First-principles data

Q: What does ωB97X-D3(BJ) give for the addition reaction MoO₂I₂ + H₂O → MoO(OH)₂I₂ in the gas phase?
A: The Hirshfeld charge on Mo in the product is 0.81 e.

Q: What does r2SCAN+rVV10 on rev-vdW-DF2 geometries give for an ordered monolayer of the alcohol C18H38O (R-OH → RO* + ½ H2, R = octadecyl) on bare Cu(111) surface (5.21 molecules per nm², 2 per cell) (remark: not checked against measurements)?
A: The monolayer formation energy per molecule from the uncoated substrate and the vapor (negative values favorable) is -1.79 eV and the bare-substrate work function is 4.95 eV.

Q: What does r2SCAN give for the (N_O–Hᵢ) defect complex in monoclinic hafnia (on the O site with 4 Hf neighbours at a mean 2.20 Å, net spin 1 μB at charge -1 and 0 μB at charge -2, in a metastable form at charge -1) (remark: one charge is never the lowest (negative U); the pair isn't bound at some charges; such energies were too low in their lab check)?
A: The vertical emission energy for radiative electron capture at charge state -1 is 0.54 eV and the vertical absorption energy for exciting an electron from the defect at charge -2 to the conduction band is 3.94 eV.

Q: What does r2SCAN give for an O atom (bonded to 3 In and 1 Ga; to 3 In without the defect; 3.04 Å from the defect) at an O vacancy holding one H (charge +1; as H on metal; the missing O was bonded to 3 Ga and 1 Zn; nearest metals Ga at 2.1 Å, Zn at 2.2 Å, Ga at 2.4 Å, Ga at 2.5 Å and Ga at 3.1 Å) in InGaZnO₄ in a low-density amorphous state at 5.53 g/cm³ (remark: not checked against measurements; a learned potential made the glass; the structure isn't a minimum in HSE06; without the cell's charged background, about 0.2 eV higher per unit of positive charge; with the core hole its sign may differ)?
A: The O 1s binding energy shift in the initial-state approximation, relative to the O mean in the pristine film is 0.43 eV and the initial-state oxygen 1s core-electron binding energy minus that of the same atom without the defect is 0.53 eV.

Task: estimate the harmonic transition-state theory on optB88-vdW//rev-vdW-DF2 result for the reaction MoO(NH2)(OH)* + H* → MoO(NH2)* + H2O* on Mo/N-terminated β-Mo2N(001) (remark: the same calculation in rev-vdW-DF2 missed its lab check on barriers; the saddle is only one stage's, and another may be higher; a much lower path may exist; DFT didn't follow the whole path).
Answer: lg(kf/s⁻¹) at 200 °C, site-normalised, unit coverages -5.4, lg(kf/s⁻¹) at 300 °C, site-normalised, unit coverages -2.2, lg(kf/s⁻¹) at 400 °C, site-normalised, unit coverages 0.0 and log10 kb (s⁻¹ per site, unit coverages) at 300 °C 3.8

Q: What does r2SCAN give for Ta substituting for Ru at the Σ3 (112)[1-10] symmetric tilt grain boundary in CsCl-type RuAl (1.15 solute atoms per nm²)?
A: The nearest-neighbour Ta–Ru spacing (minimum) is 2.47 Å, the nearest-neighbour Ta–Al spacing (minimum) is 2.68 Å, the Bader charge of the Ta solute is 0.88 e and the expansion normal to the boundary relative to the clean boundary is 0.03 Å.

Task: estimate the r2SCAN+rVV10 result for the ligand transfer F* + SiCl2(CH3)2 → Cl* + SiFCl(CH3)2, which hands Cl to a top Zr atom (originally bonded to 5 F and 3 O) on fluorinated monoclinic ZrO2(-111), with 18.0 F per nm² (1.33 nm² cell) (remark: the starting site has a lower form; the surface is metastable, as it has a lower form).
Answer: ZPVE correction to the activation barrier from the adsorbed state 0.01 eV, difference in zero-point vibrational energy between the transition state and the separated reactants 0.03 eV and ZPE correction to the adsorption energy before reaction 0.02 eV

Task: estimate the r2SCAN-D4//PBE0-D3(BJ) result for the gas-phase reaction SiF2 → SiF + F.
Answer: bond dissociation energy at 298 K (as an enthalpy) 633.5 kJ/mol

Task: estimate the r2SCAN result for an O atom (bonded to 4 Zn; 2.94 Å from the defect) at interstitial H (charge -1; as a hydroxyl; nearest metals Ga at 2.4 Å, Zn at 2.5 Å, Zn at 2.6 Å, Ga at 2.8 Å and Ga at 3.0 Å) in amorphous In-Ga-Zn oxide (In:Ga:Zn = 1:1:4) (remark: such values missed their lab check; a learned potential made the glass; it may ionize in a larger cell; metals trap two of the electrons, and in HSE06 such forms are almost never as stable as charge +1).
Answer: C_Q(¹⁷O) -2.55 MHz and EFG tensor asymmetry 0.86

Task: estimate the r2SCAN result for an O atom (neighbours Ga at 1.86 Å (which has 4 O), Zn at 1.95 Å (4 O), Zn at 1.97 Å (4 O), Zn at 2.20 Å (4 O)) in amorphous gallium zinc oxide with an atomic Ga:Zn ratio of 1:2 (defect-free, quenched sample 2) (remark: not checked against measurements; a learned potential made the glass).
Answer: O 1s binding energy shift in the initial-state approximation, relative to the O mean in the pristine film 0.35 eV

Q: What does PBEsol ΔSCF on r2SCAN+rVV10 geometries give for a Cl atom (in Cl3Hf; bonded to Hf, and to Si of the surface; one of 3 alike) of the adsorbed product of the step HfCl4 → HfCl3* + Cl* on bare β-Si3N4(0001) (coverage 0.67 per nm²) (remark: not checked against measurements; the surface is metastable, as it has a lower form; the product may have lower forms)?
A: The Cl 2p3/2 core-level shift (CLS) from the line of Cl bound to Hf in gas-phase HfCl₄ is -0.20 eV.

Task: estimate the r2SCAN result for lithium tantalate [R3c, no. 161] (LiNbO3-type structure, in tension along [10-10], other stresses relaxed).
Answer: lateral strain in the [-12-10] direction at 10% elongation -0.8 %